{"formula": "tetragonal Zr2TiO6", "sg": "P42/mnm", "case": "(100) surface, d_slab = 4.8 Å", "xc": "r2SCAN+D3(BJ)-ATM", "E_vac − E_VBM [eV]": 8.02}
{"formula": "Al2SbBi", "case": "(110) film, about 9 Å thick", "xc": "GGA-PBEsol", "E_vac − E_VBM [eV]": 4.62}
{"formula": "Ba2CaUO6", "sg": "P21/c", "case": "(010) surface, 9.1 Å film", "xc": "GGA-PBEsol", "E_vac − E_VBM [eV]": 4.78}
{"formula": "cubic SrPo (strontium polonide)", "sg": "Fm-3m", "case": "(001) surface, d_slab = 16.9 Å", "xc": "HSE06", "E_vac − E_VBM [eV]": 4.77}